{"formula": "wurtzite Al₀.₆₇Sc₀.₃₃N with 16.7% Y on the cation sublattice", "case": "(0001) film, +1% epitaxial strain, one Al₂₄Sc₁₆Y₈N₄₈ SQS supercell", "xc": "r2SCAN+rVV10", "average internal parameter u": 0.4167}
{"formula": "isolated neutral Lu–Hg diatomic system", "case": "zero of energy at infinitely separated atoms, lowest electronic state obtained", "xc": "scalar-relativistic ωB97M-V", "remark": "not checked against measurements", "interaction energy at a separation of 1 Å [eV]": 308.0, "interaction energy at a separation of 1.1 Å [eV]": 194.2, "interaction energy at a separation of 1.2 Å [eV]": 125.3, "interaction energy at a separation of 1.3 Å [eV]": 82.31, "interaction energy at a separation of 1.4 Å [eV]": 54.88, "interaction energy at a separation of 1.5 Å [eV]": 37.05}
{"formula": "gas-phase dissociative electron attachment e⁻ + SbCl3(OMe2) → SbCl2(OMe2)⁻ (as loosely held pieces) + Cl", "xc": "r2SCAN-D4//ωB97X-D3(BJ)", "remark": "not checked against measurements; a ground state's spin is unsure", "thermodynamic threshold energy at 0 K [eV]": 1.75}
{"formula": "gaseous Nb(CF3)Cl4⁺", "case": "doublet, cation of: tetrachloro(trifluoromethyl)niobium", "xc": "ωB97X-D3(BJ)", "net Hirshfeld charge on the Nb atom [e]": 0.80, "Hirshfeld charge on the CF₃ group [e]": 0.14, "Hirshfeld charge on each Cl atom [e]": 0.01, "Hirshfeld Nα − Nβ for the Nb atom": 0.07, "Hirshfeld spin density on the CF3 group": 0.82, "Hirshfeld ρs per Cl atom": 0.03}